Simulation summary

According to r2SCAN+rVV10, NpMgTl2Se4 in P2/m has a sizes of spin moments (with spin-orbit coupling, Np) of 2.90 μB.